First-principles data

| Formula | Symmetry | System | Theory | Remark | Principal ²⁷Al hyperfine coupling of smallest magnitude [MHz] | Aluminum-27 A-tensor principal value ranked second by magnitude [MHz] | Largest-magnitude principal value of the ²⁷Al hyperfine tensor [MHz] |
|---|---|---|---|---|---|---|---|
| alpha-aluminum oxide | - | Pt interstitial defect (Pt<sub>i</sub>), charge +1, spin 1/2, about C1 symmetry, nucleus: Al with 4 O at 1.75 to 1.95 Å and 1 Pt at 2.19 Å, 2.19 Å from the atom with the most spin | HSE06 | the isotropic part lacks core polarization | -34.8 | -34.9 | -37.0 |
| wurtzite AlN | P63mc | Be on Al's site next to Ge on Al's site, charge -1, spin 1/2, about Cs symmetry, nucleus: Al with 4 N at 1.86 to 1.90 Å, 3.16 Å from the atom with the most spin, mean of 2 alike | HSE06 | this charge is never the stable one; rough, as it's sensitive to the k-mesh; the isotropic part lacks core polarization | 11.8 | 12.3 | 16.4 |